DFT results

Within rVV10, GeIn4STe6 (P-3m1) (on the lattice of GeAs4STe6) is found to have a density of states N(E) averaged over approximately E_F ± 0.4 eV of 0.420 states/eV per atom. Mn2AlIn (P4/mmm) was studied in optB88-vdW, where its density of states N(E) averaged over approximately E_F ± 0.4 eV equals 0.692 states/eV per atom, its spin polarization around the Fermi energy equals -35.98 % and its largest atomic spin magnetic moment equals 2.749 μB. Hf2Ir6Pt3Zr (C2/m) (under biaxial strain of -0.75% in the (001) plane) was studied in HSE, where its density of states N(E) averaged over approximately E_F ± 0.4 eV equals 0.317 states/eV per atom, its energy difference ΔE with respect to the unstrained lattice equals 3.593 meV/atom and its avg. in-plane stress (+ = tension) equals -5.155 GPa. C4SiTiV2 (Pmm2) was studied in GGA-PBEsol, where its density of states N(E) averaged over approximately E_F ± 0.4 eV equals 0.465 states/eV per atom, its arithmetic mean of the Voigt and Reuss shear moduli equals 73.83 GPa, its polycrystalline Young's modulus (Hill) equals 197.6 GPa, its maximum zone-centre vibrational frequency of the computational cell equals 757.2 1/cm, its mixing enthalpy with respect to Pmm2 TiSi3C4 and Pmm2 TiV3C4 equals 69.79 meV/atom and its Poisson's ratio (Hill) equals 0.338. Ca2InMg3Zn4 (C222) was studied in GGA-PBEsol, where its density of states N(E) averaged over approximately E_F ± 0.4 eV equals 0.509 states/eV per atom and its maximum zone-centre vibrational frequency of the computational cell equals 279.3 1/cm. Within r²SCAN, In4SnTe7 (P-3m1) (with the lattice vectors of SnSb4Te7) is found to have a density of states N(E) averaged over approximately E_F ± 0.4 eV of 0.301 states/eV per atom. Nb2FeZn3 (R-3m) was studied in GGA-PBEsol, where its density of states N(E) averaged over approximately E_F ± 0.4 eV equals 0.921 states/eV per atom, its arithmetic mean of the Voigt and Reuss shear moduli equals 88.16 GPa, its polycrystalline Young's modulus (Hill) equals 224.1 GPa, its second-order elastic constant C11 equals 268.1 GPa, its second-order elastic constant C12 equals 99.58 GPa and its second-order elastic constant C13 equals 113.9 GPa. As6Cd2Ge3Zn (C2) was studied in vdW-DF-cx, where its density of states N(E) averaged over approximately E_F ± 0.4 eV equals 0.187 states/eV per atom. Ni2SrZn2 (Fmmm) was studied in HSEsol, where its density of states N(E) averaged over approximately E_F ± 0.4 eV equals 0.319 states/eV per atom and its maximum zone-centre vibrational frequency of the computational cell equals 215.0 1/cm. NiScZnZr (P4mm) was studied in HSE, where its density of states N(E) averaged over approximately E_F ± 0.4 eV equals 0.530 states/eV per atom and its maximum zone-centre vibrational frequency of the computational cell equals 254.3 1/cm. Within HSE12s, PbSb3Y4Zr4 (I4mm) is found to have a density of states N(E) averaged over approximately E_F ± 0.4 eV of 0.662 states/eV per atom and a mixing enthalpy with respect to P4/nmm YZrPb and P4/nmm YZrSb of -1.011 meV/atom. As4Cu3ReV4 (I4mm) was studied in HSEsol, where its density of states N(E) averaged over approximately E_F ± 0.4 eV equals 0.364 states/eV per atom. Within GGA-PBEsol, Al6CuPtRu4 (C2/m) is found to have a density of states N(E) averaged over approximately E_F ± 0.4 eV of 0.212 states/eV per atom, an arithmetic mean of the Voigt and Reuss shear moduli of 118.8 GPa, a polycrystalline Young's modulus (Hill) of 298.6 GPa, a maximum zone-centre vibrational frequency of the computational cell of 372.1 1/cm, a mixing enthalpy with respect to Cmmm Ru2PtAl3 and Cmmm Ru2CuAl3 of -16.88 meV/atom and a Poisson's ratio (Hill) of 0.256. Co3Mg4PtSb4 (P-43m) was studied in HISS, where its density of states N(E) averaged over approximately E_F ± 0.4 eV equals 0.482 states/eV per atom, its maximum zone-centre vibrational frequency of the computational cell equals 303.5 1/cm and its mixing enthalpy with respect to F-43m MgCoSb and F-43m MgPtSb equals 0.356 meV/atom. AgAl6MgZn4 (C2/m) was studied in AM05, where its density of states N(E) averaged over approximately E_F ± 0.4 eV equals 0.321 states/eV per atom. Within LAK, CdGeO4Pb (Pmc2_1) (under biaxial strain of +0.8% in the (100) plane) is found to have a density of states N(E) averaged over approximately E_F ± 0.4 eV of 0.101 states/eV per atom. Within HSEsol, Ag10AuPt (Fmmm) (under biaxial strain of +3% in the (100) plane) is found to have a density of states N(E) averaged over approximately E_F ± 0.4 eV of 0.236 states/eV per atom and an avg. in-plane stress (+ = tension) of 5.285 GPa. Within GGA-PBEsol, HfTi3Ga4Sb4 (I4mm) is found to have a density of states N(E) averaged over approximately E_F ± 0.4 eV of 0.772 states/eV per atom, an arithmetic mean of the Voigt and Reuss shear moduli of 50.56 GPa, a polycrystalline Young's modulus (Hill) of 129.7 GPa, a maximum zone-centre vibrational frequency of the computational cell of 257.0 1/cm, a mixing enthalpy with respect to P4/nmm TiGaSb and P4/nmm HfGaSb of 7.910 meV/atom and a Poisson's ratio (Hill) of 0.283. AlRu (P4/mmm) was studied in HSE, where its density of states N(E) averaged over approximately E_F ± 0.4 eV equals 0.635 states/eV per atom. Within HISS, IrSn (Cmcm) is found to have a density of states N(E) averaged over approximately E_F ± 0.4 eV of 0.283 states/eV per atom. Hf6Mo3TlIn2 (Cmmm) was studied in LAK, where its density of states N(E) averaged over approximately E_F ± 0.4 eV equals 0.477 states/eV per atom. Within r²SCAN, CdIn2Pd9 (P-3m1) is found to have a density of states N(E) averaged over approximately E_F ± 0.4 eV of 0.781 states/eV per atom. Within DFT-LDA, θ-Al2Cu is found to have a density of states N(E) averaged over approximately E_F ± 0.4 eV of 0.317 states/eV per atom. AlNi2Ti (I4/mmm) was studied in LDA (VWN), where its density of states N(E) averaged over approximately E_F ± 0.4 eV equals 0.775 states/eV per atom. Hf2ZrTi6CN2 (Cm) was studied in HSE03, where its density of states N(E) averaged over approximately E_F ± 0.4 eV equals 0.495 states/eV per atom and its mixing enthalpy with respect to C2/m Zr3Ti6CN2 and C2/m Hf3Ti6CN2 equals 1.037 meV/atom. Within GGA-PBEsol, HfPd2Si4Ta3 (Cm) is found to have a density of states N(E) averaged over approximately E_F ± 0.4 eV of 0.322 states/eV per atom, an arithmetic mean of the Voigt and Reuss shear moduli of 115.3 GPa, a polycrystalline Young's modulus (Hill) of 292.3 GPa, a maximum zone-centre vibrational frequency of the computational cell of 507.7 1/cm, a mixing enthalpy with respect to Immm Hf2PdSi2 and Immm Ta2PdSi2 of -10.07 meV/atom and a Poisson's ratio (Hill) of 0.268. Within optB86b-vdW, AlGaSc6Si4 (C2/m) is found to have a density of states N(E) averaged over approximately E_F ± 0.4 eV of 0.566 states/eV per atom. BInIrNi2 (P4/mmm) was studied in DFT-LDA, where its density of states N(E) averaged over approximately E_F ± 0.4 eV equals 0.455 states/eV per atom. HfSe10Ti4 (P-3m1) was studied in rVV10, where its density of states N(E) averaged over approximately E_F ± 0.4 eV equals 0.383 states/eV per atom. Ir3Mn (P4/mmm) was studied in WC (remark: not the ground state), where its density of states N(E) averaged over approximately E_F ± 0.4 eV equals 0.997 states/eV per atom and its largest atomic spin magnetic moment equals 2.264 μB. Within HSE, CrTaAs2 (P-3m1) is found to have a density of states N(E) averaged over approximately E_F ± 0.4 eV of 0.364 states/eV per atom, a maximum zone-centre vibrational frequency of the computational cell of 259.0 1/cm and a largest atomic spin magnetic moment of 3.511 μB. Within vdW-DF-cx, Pd3In (Immm) is found to have a density of states N(E) averaged over approximately E_F ± 0.4 eV of 0.524 states/eV per atom.